Calculated properties

Mg18Zn17SnSe18S18 [P3m1] was studied in HSEsol, where its calculated E_g equals 1.65 eV.
Ca(SCN)2 [C2/c] was studied in r2SCAN+U, scaled to measurement, where its photoluminescence (PL) emission energy of divalent manganese from r2SCAN with a Hubbard U correction equals 1.78 eV.